crystal  symmetry  system  theory  remark  result  lab value
Au3NO3Se  R3c  -  HSE06  -  calculated Eg (direct) 1.428 eV  -
Cd5Se4Te  I4/mmm  on the lattice of Sn5Se4Te  PBEsol  -  optical reflectivity at a wavelength of 589 nm 39.13 %; refractive index n (λ = 589 nm) 3.909; optical extinction coefficient at a wavelength of 589 nm 1.260; refractive index n (λ = 193 nm) 1.249; optical extinction coefficient at a wavelength of 193 nm 1.391  -
La₃YAu₄Si₄  C2/m  -  r²SCAN+SOC  doubtful: it includes the strain energy of another functional's geometry  enthalpy of formation -1.0 eV/atom  -
W2VS4Te2  P3m1  -  r²SCAN+D3(BJ)  -  net magnetic moment μ 0.1 μB/atom  -
Pb2Hg3SeTe4  Immm  -  PBEsol  -  calculated band gap 0.0 eV  -
dicobalt phosphide  Fm3̄m  -  MS0  -  enthalpy of formation -0.5 eV/atom  Co2P (rhomb, Pnma): formation enthalpy = -0.6474 eV/atom (298 K)
Hf2TiSiC4  P3m1  P3m1 order with 40% unlike pairs  RPA@r²SCAN  -  energy measured from that of the P3m1 ordering with an unlike-pair fraction of 20% -38.52 meV atom⁻¹  -
PbGe3Te4  R-3m  -  LDA  doubtful: it includes the strain energy of another functional's geometry  enthalpy of formation -0.2 eV/atom  -
Na₄CuP₂  R3̄m  -  LDA  -  N(E) within ~0.2 eV of EF 0.491 states/eV per atom  -
ordered Hf₀.₅Zr₀.₅Zn₆In  I4/mmm  -  PBEsol  -  compression modulus 86 GPa  -
Na₃BrI₂  Cm  chemically ordered, Imm2  PET-OMat-S (machine-learned potential)  -  average volume per atom 43 A^3/atom  -
Ta₄NbMo  Amm2  -  r2SCAN  -  average volume per atom 18 A^3/atom  -